DFT results

Compound  Symmetry  Theory  Result
Fe₆AlSn  P4/mmm, no. 123  DFT-r2SCAN  Sn 5p orbital occupancy per atom 3.3; Sn 5p-band center vs. EF (occupied states) -4.27 eV
Sr₂RuIrIn₄  Amm2, no. 38  DFT-r2SCAN  Ru 4d orbital occupancy per atom 7.7; Ru 4d-band center vs. EF (occupied states) -1.42 eV; Ir 5d orbital occupancy per atom 8.4; Ir 5d-band center vs. EF (occupied states) -2.09 eV; In 5s orbital occupancy per atom 1.2; In 5s-band center vs. EF (occupied states) -5.61 eV
Fr₃NbF₇  Cm, no. 8  DFT-r2SCAN  Nb 4d orbital occupancy per atom 2.5; niobium 4d band centre (filled states only, valence band top at zero) -5.50 eV; F 2p orbital occupancy per atom 5.7; fluorine 2p band centre (filled states only, valence band top at zero) -6.22 eV
LaScAg2Sn2  P3m1  DFT-r2SCAN  La 5d orbital occupancy per atom 2.2; La 5d-band center vs. EF (occupied states) -2.23 eV; La 4f orbital occupancy per atom 0.1; La 4f-band center vs. EF (occupied states) -1.71 eV; Sc 3d orbital occupancy per atom 1.8; Sc 3d-band center vs. EF (occupied states) -1.98 eV
La3Cu4P4F2  I4/mmm  DFT-r2SCAN  P 3p orbital occupancy per atom 4.0; P 3p-band center vs. EF (occupied states) -3.54 eV; F 2p orbital occupancy per atom 5.5; F 2p-band center vs. EF (occupied states) -7.27 eV
La₂Pt₃Zn₂  Cmcm, no. 63  DFT-r2SCAN  La 5d orbital occupancy per atom 2.2; La 5d-band center vs. EF (occupied states) -3.13 eV; La 4f orbital occupancy per atom 0.2; La 4f-band center vs. EF (occupied states) -2.38 eV; Pt 5d orbital occupancy per atom 9.1; Pt 5d-band center vs. EF (occupied states) -3.35 eV
CePtGa  Pnma  DFT-r2SCAN  Ce 5d orbital occupancy per atom 2.2; Ce 5d-band center vs. EF (occupied states) -2.79 eV; Ce 4f orbital occupancy per atom 1.2; Ce 4f-band center vs. EF (occupied states) -0.31 eV; Pt 5d orbital occupancy per atom 8.9; Pt 5d-band center vs. EF (occupied states) -3.61 eV
BaPd3Al2  P6/mmm  DFT-r2SCAN  Ba 5p orbital occupancy per atom 5.9; Ba 5p-band center vs. EF (occupied states) -13.84 eV; Pd 4d orbital occupancy per atom 9.4; Pd 4d-band center vs. EF (occupied states) -3.59 eV; Al 3p orbital occupancy per atom 2.2; Al 3p-band center vs. EF (occupied states) -3.20 eV
Ca₂PtGe₂  P4/mbm, no. 127  DFT-r2SCAN  Pt 5d orbital occupancy per atom 9.1; Pt 5d-band center vs. EF (occupied states) -3.56 eV; Ge 4s orbital occupancy per atom 1.6; Ge 4s-band center vs. EF (occupied states) -8.82 eV; Ge 4p orbital occupancy per atom 3.5; Ge 4p-band center vs. EF (occupied states) -2.80 eV
BaAg₂GeSe₂S₂  C2, no. 5  r2SCAN+rVV10  Ag 4d orbital occupancy per atom 9.8; silver 4d band centre (filled states only, valence band top at zero) -4.28 eV; Ba 5p orbital occupancy per atom 6.0; barium 5p band centre (filled states only, valence band top at zero) -13.56 eV; Ge 4s orbital occupancy per atom 1.2; germanium 4s band centre (filled states only, valence band top at zero) -11.03 eV
iron(II) selenate  Pmn2₁, no. 31  r2SCAN+U  Fe 3d orbital occupancy per atom 6.1; iron 3d band centre (filled states only, valence band top at zero) -3.32 eV; Se 4p orbital occupancy per atom 1.4; selenium 4p band centre (filled states only, valence band top at zero) -7.19 eV; O 2p orbital occupancy per atom 4.9; oxygen 2p band centre (filled states only, valence band top at zero) -4.14 eV
Y8Si3PTe3  R-3m  r2SCAN+rVV10  Y 4d orbital occupancy per atom 2.0; Si 3p orbital occupancy per atom 3.3; Si 3p-band center vs. EF (occupied states) -1.68 eV; P 3p orbital occupancy per atom 4.0; P 3p-band center vs. EF (occupied states) -2.95 eV; Te 5s orbital occupancy per atom 1.6